Calculated properties

At the HSE06 level, substitutional Ti on an Ga site with added H near the amorphous Al2O3/amorphous InGa3Zn2O8 interface (a-InGa3Zn2O8 side of interface 1, d = 2.2 Å) (remark: one site in one model) shows a net spin moment (charge state 0) of 0.00 μB.
At the HSE06 level, an interface-adjacent As vacancy in the Al2O3/In0.5Ga0.5As(001) heterostructure with a cation-terminated In0.5Ga0.5As surface (in the In0.5Ga0.5As slab, 7.9 Å away from its lower cation-terminated (001) boundary with Al2O3 (interface no. 2), bonded neighbours 2 Ga and 2 In) (remark: one site in one model) shows a net spin moment (charge state -1) of 0.00 μB and a shortest distance across the vacancy, Ga-In (charge state -1) of 2.80 Å.
At the HSE06 level, an N vacancy near the interface of SiO2 on Si3N4 (5.8 Å into the amorphous Si3N4 from interface 1, at a site bonded to 3 Si) (remark: one site in one model) shows a net spin moment (charge state +1) of 0.00 μB and a shortest distance across the vacancy, Si-Si (charge state +1) of 2.46 Å.
According to HSE06, C on Se's site beside a vacancy of Se across the layer in free-standing monolayer 2H-WSe2 (remark: such sites, shapes and spins missed their lab check) has a net spin moment (charge -1) of 1 μB, a distance from the C atom to its nearest neighbour, W (charge -1) of 1.96 Å and a Bader charge of the C atom (charge -1) of -1.35 e.
At the HSE06 level, model 2 of the a-SiO2/a-InGaZnO4 interface with a nearby oxygen vacancy (mixed In/Zn coordination (2 In, 1 Zn), 1.3 Å inside a-InGaZnO4 from interface 2) (remark: one site in one model) shows a net spin moment (charge state 0) of 0.00 μB and a shortest distance across the vacancy, Zn-In (charge state 0) of 2.68 Å.
At the HSE06 level, a Ga DB backed by three N atoms near the GaN(1-100)/SiO2 interface (z = 0.6 Å into GaN, with z = 0 at interface 1) (remark: one site in one model) shows a net spin moment (charge state 0) of 1 μB, a length of the Ga atom's shortest bond, to N (charge state 0) of 1.988 Å, an intrinsic atomic orbital (IAO) charge of the Ga atom (charge state 0) of 0.60 e and a largest Hirshfeld spin of one atom, on Ga (charge state 0) of 0.53 μB.
At the HSE06 level, near-interfacial V_O in an amorphous ZrO2/Al2O3 bilayer, both layers amorphous (site in the amorphous ZrO2 film, 5.4 Å off interface 1, CN = 3 (Zr)) (remark: one site in one model) shows a net spin moment (charge state 0) of 0.00 μB and a shortest distance across the vacancy, Zr-Zr (charge state 0) of 3.25 Å.
According to HSE06, a Si dangling bond (backed by three Si, a centre of the Pb family) near the interface of SiO2 layer on Si(001) (model no. 2) (located in Si, interface 2 at a distance of 1.3 Å) (remark: one site in one model) has a net spin moment (charge state -1) of 0.00 μB, a length of the Si atom's shortest bond, to Si (charge state -1) of 2.279 Å and an intrinsic atomic orbital (IAO) charge of the Si atom (charge state -1) of -0.39 e.
According to HSE06, near-interfacial V_O in an amorphous Al2O3/InGaZn4O7 bilayer, both layers amorphous (site in the amorphous Al2O3 film, 3.0 Å off interface 1, CN = 3 (Al)) (remark: one site in one model) has a net spin moment (charge state +1) of 1 μB, a shortest distance across the vacancy, Al-Al (charge state +1) of 2.75 Å and a largest Hirshfeld spin of one atom, on Al (charge state +1) of 0.32 μB.
According to rev-vdW-DF2 on r2SCAN+rVV10 geometries, H/SiO2 (one atom on a pristine free-standing hexagonal bilayer) (where the atom lands) has a net spin moment of 1 μB.
According to HSE06, interstitial H near the interface of HfO2/SiO2 on Si0.5Ge0.5(001) strained to Si (0.3 Å into the Si0.5Ge0.5 from interface 1, the upper (001) face of Si0.5Ge0.5 against SiO2, bonded to 1 Ge + 1 Si at charge +1, bonded to 1 Si at charge -1) (remark: one site in one model) has a net spin moment (charge state -1) of 0.00 μB, a length of the H atom's shortest bond, to Si (charge state -1) of 1.49 Å and an intrinsic atomic orbital (IAO) charge of the H atom (charge state -1) of -0.19 e.
According to RPBE-D3(0) on r2SCAN+rVV10 geometries, a single O2 molecule on freestanding graphene with a pore formed by removing one six-carbon ring and substituting O for the 6 edge atoms (in its well within the opening) has a net spin moment of 2 μB.
At the HSE06 level, an O vacancy with Mg in place of Hf beside it near the interface of amorphous HfO2 on amorphous InGaZnO4 (a-HfO2 side of interface 1, d = 0.0 Å) (remark: one site in one model) shows a net spin moment (charge state 0) of 0.00 μB.
According to HSE06, an N dangling bond (backed by three Ga) with added H near the interface of SiO2 on the polar faces of Al0.25Ga0.75N (SiO2/Al0.25Ga0.75N interface 2, nitrogen-polar (000-1) orientation of the Al0.25Ga0.75N, 1.1 Å into the Al0.25Ga0.75N) (remark: one site in one model) has a net spin moment (charge state +1) of 1 μB and a largest Hirshfeld spin of one atom, on O (charge state +1) of 0.73 μB.
According to HSE06, hydrogen interstitial near the interface of nitrided SiO2 on polar 4H-SiC surfaces (2.1 Å into the 4H-SiC from interface 2, the C face, (000-1), of 4H-SiC against nitrided SiO2, bonded to 1 C at charge +1, bonded to 1 C at charge -1) (remark: one site in one model) has a net spin moment (charge state 0) of 1 μB, a length of the H atom's shortest bond, to C (charge state 0) of 1.106 Å, an intrinsic atomic orbital (IAO) charge of the H atom (charge state 0) of 0.19 e and a largest Hirshfeld spin of one atom, on C (charge state 0) of 0.53 μB.
According to r2SCAN+rVV10, free-standing monolayer h-BN with a ten-atom hole (two fused rings) whose 8 rim atoms each carry one H (in a periodic sheet of 94 atoms) has a net spin moment of 0.00 μB, a radius of the widest straight channel through the sheet (to the nuclei) of 2.17 Å, an out-of-plane buckling of 0.24 Å and a largest displacement of an atom as the defect relaxes of 0.45 Å.
According to HSE06, a Ge vacancy close to the interface of a Si0.5Ge0.5 epilayer pseudomorphically strained to Si(001) (2.1 angstroms inside the Si0.5Ge0.5 from interface 1, at a site with 2 Ge and 2 Si bonds) (remark: one site in one model) has a net spin moment (charge state 0) of 0.00 μB and a shortest distance across the vacancy, Si-Si (charge state 0) of 2.82 Å.
At the HSE06 level, O_i near the a-HfO2/a-InGaZn4O7 interface (at a depth of 4.3 Å in amorphous HfO2 from interface 1, bonded to 2 Hf + 1 O for q = +2 and to 3 Hf for q = -2) (remark: one site in one model) shows a net spin moment (charge state 0) of 0.00 μB, a length of the O atom's shortest bond, to O (charge state 0) of 1.432 Å and an intrinsic atomic orbital (IAO) charge of the O atom (charge state 0) of -0.44 e.
According to HSE06, As_S in free-standing monolayer 1T-ZrS2 (remark: such sites, shapes and spins missed their lab check) has a net spin moment (charge 0) of 1 μB, a distance from the As atom to its nearest neighbour, Zr (charge 0) of 2.69 Å, a Bader charge of the As atom (charge 0) of -0.84 e, a net spin moment (charge -1) of 0.0 μB, a distance from the As atom to its nearest neighbour, Zr (charge -1) of 2.62 Å and a Bader charge of the As atom (charge -1) of -1.14 e.
At the HSE06 level, a Ga vacancy near the interface of Al2O3 on GaN(0001) (3.4 Å into GaN from interface 1, Ga-polarity (0001) face of GaN touching Al2O3, 4 bonds to N) (remark: one site in one model; the defect moves or rebonds away from this site) shows a net spin moment (charge state +3) of 0.00 μB and a shortest distance across the vacancy, N-N (charge state +3) of 1.35 Å.
According to HSE06, substitutional Ti on an In site with added H near the amorphous HfO2/amorphous In3GaZn2O8 interface (a-In3GaZn2O8 side of interface 1, d = 3.1 Å) (remark: one site in one model) has a net spin moment (charge state +2) of 0.00 μB.
According to HSE06, free-standing GaS monolayer with an Ga adatom (remark: such sites, shapes and spins missed their lab check) has a net spin moment (charge +1) of 0.0 μB, a net spin moment (charge 0) of 1 μB and a net spin moment (charge -1) of 0.0 μB.
At the HSE06+D3(BJ) level, an O dangling bond (backed by one Hf) with F in place of the O near the interface of amorphous HfO2 on monolayer WSe2 (a-HfO2 side of interface 1, d = 1.3 Å) (remark: one site in one model) shows a net spin moment (charge state 0) of 0.00 μB, a length of the F atom's shortest bond, to Hf (charge state 0) of 1.914 Å and an intrinsic atomic orbital (IAO) charge of the F atom (charge state 0) of -0.49 e.
At the HSE06 level, Au_Pt in free-standing monolayer 1T-PtSe2 (remark: such sites, shapes and spins missed their lab check) shows a net spin moment (charge +1) of 0.0 μB, a distance from the Au atom to its nearest neighbour, Se (charge +1) of 2.54 Å, a Bader charge of the Au atom (charge +1) of 0.15 e, a net spin moment (charge 0) of 1 μB, a distance from the Au atom to its nearest neighbour, Se (charge 0) of 2.52 Å and a Bader charge of the Au atom (charge 0) of 0.18 e.
According to HSE06, Si4O5N2/Si(001) interface with a nearby nitrogen vacancy (site in the amorphous Si4O5N2 film, 1.7 Å off interface 1, CN = 3 (Si)) (remark: one site in one model) has a net spin moment (charge state 0) of 1 μB, a shortest distance across the vacancy, Si-Si (charge state 0) of 2.56 Å and a largest Hirshfeld spin of one atom, on Si (charge state 0) of 0.39 μB.
According to HSE06, an O vacancy with added NH near the interface of amorphous HfO2 on amorphous In2O3 (6.5 Å into the amorphous In2O3 from interface 1) (remark: one site in one model) has a net spin moment (charge state 0) of 0.00 μB.
At the HSE06 level, an O vacancy near the interface of amorphous HfO2 on amorphous InGa3Zn2O8 (4.1 Å into the amorphous InGa3Zn2O8 from interface 1, at a site bonded to 1 Ga + 2 In) (remark: one site in one model) shows a net spin moment (charge state +2) of 0.00 μB and a shortest distance across the vacancy, Ga-In (charge state +2) of 3.80 Å.
According to r²SCAN, an interstitial Na solute atom in amorphous Si:H with c_H = 10 at.% (defect charge +1, ensemble average over cells) (remark: a learned potential made the glass; a saddle is unconfirmed) has a net spin moment (at the transition state of migration) of 0 μB, a distance from Na to its nearest atom (at the transition state of migration) of 2.31 Å and a strain energy of the glass (at the transition state of migration) of 0.45 eV.
According to HSE06, substitutional Ru on the Mo site in freestanding 2H-MoSe2 monolayer (remark: such sites, shapes and spins missed their lab check) has a net spin moment (charge 0) of 0.0 μB, a distance from the Ru atom to its nearest neighbour, Se (charge 0) of 2.41 Å, a Bader charge of the Ru atom (charge 0) of 0.27 e, a distance from the Ru atom to its nearest neighbour, Se (charge -1) of 2.42 Å and a Bader charge of the Ru atom (charge -1) of 0.31 e.
At the HSE06 level, Be on Sn's site in free-standing monolayer 1T-SnS2 (remark: such sites, shapes and spins missed their lab check) shows a net spin moment (charge -2) of 0.0 μB, a distance from the Be atom to its nearest neighbour, S (charge -2) of 2.06 Å and a Bader charge of the Be atom (charge -2) of 1.67 e.
According to HSE06, an adatom of Cr on free-standing monolayer 2H-MoTe2 (remark: the same atoms are lower as another defect; the spin is unsure; such sites, shapes and spins missed their lab check) has a net spin moment (charge 0) of 6 μB.
At the HSE06 level, a vacant O site with 2 hydrogen atoms introduced, located close to where amorphous Al2O3 meets the (001) face of bixbyite In2O3 (a-Al2O3 side of interface 1, d = 5.2 Å) (remark: one site in one model) shows a net spin moment (charge state +2) of 0.00 μB.